Calculated properties

Q: What does r2SCAN give for Mg3HgZn4Te8 (space group P3m1)?
A: The a is 4.443 Å and the lattice parameter c is 29.36 Å.

Q: What does PBEsol give for a nanosheet of AsP (remark: doubtful)?
A: The valence band maximum below the vacuum level is 5.95 eV.

Task: estimate the HSE06 result for substitutional Al on the Sn site (Al_Sn) (next to 3 Si and 1 Sn) in Sn3Ge2Si7 (space group Cm) (16.7% Al).
Answer: electronic DOS in a window of about ±0.4 eV centered on the Fermi energy 0.083 states/eV per atom

Q: What does AM05 give for Cu3In (space group P63/mmc)?
A: The electronic DOS in a window of about ±0.4 eV centered on the Fermi energy is 0.314 states/eV per atom.

Task: estimate the r²SCAN+rVV10 result for a neutral Cl vacancy defect (v_Cl) (site 1 of 2) in Cs2NiCl5 (space group I4mm) (32-atom cell, from the pure elements).
Answer: defect formation energy 1.28 eV

Q: What does TM give for a neutral Ru vacancy defect (v_Ru) in ordered RuGe0.5Sn0.5 (space group P4/mmm) (32-atom cell)?
A: The electronic DOS in a window of about ±0.4 eV centered on the Fermi energy is 0.346 states/eV per atom.

Q: What does r2SCAN give for substitutional O on the F site (O_F) (site 1 of 2) in a sheet of PdTaF6 (1 in 24)?
A: The work function is 6.23 eV.

Task: estimate the LDA result for the (11-20) surface of HgZn2S2Se (space group P3m1) (9.9 Å film).
Answer: valence band maximum below the vacuum level 5.93 eV

Task: estimate the TASK result for Ga substituting for Al in Ta2Co2Al (space group P4/mbm) (1 in 6).
Answer: electronic DOS in a window of about ±0.4 eV centered on the Fermi energy 0.523 states/eV per atom

Task: estimate the WC result for ordered Hg0.25Cd0.75S (space group Amm2).
Answer: computed Eg 0.69 eV

Task: estimate the LDA result for a neutral F vacancy (site 3 of 3) in W2OF8 (space group C2/m) (33-atom cell, from the pure elements) (remark: doubtful: it includes the strain energy of another functional's geometry).
Answer: defect formation energy 5.41 eV

Task: estimate the HSE06+D3(BJ) result for a nanosheet of Zr3VTe8 (space group R-3m) (2 layers) (remark: doubtful).
Answer: work function 5.49 eV

Task: estimate the r²SCAN+rVV10 result for HfPt2S3Se3 (space group Cm).
Answer: computed minimum direct energy gap 1.147 eV

Q: What does PET-OMat-S (machine-learned potential) give for substitutional Cl on the Br site (Cl_Br) in Cs2PbGeBr6 (space group I4/mmm) (1 in 18)?
A: The ΔE_sub is -0.44 eV.

Q: What does HSE06 give for a neutral Ca vacancy defect (v_Ca) (next to 3 Ca, 12 Ni and 1 Y) in Ca3YNi8 (space group Cm) (36-atom cell, from the pure elements) (remark: doubtful: it includes the strain energy of another functional's geometry)?
A: The defect formation energy is 0.24 eV.

Task: estimate the BEEF-vdW result for Sc6RuBi2 (space group P-62m).
Answer: electronic DOS in a window of about ±0.4 eV centered on the Fermi energy 1.045 states/eV per atom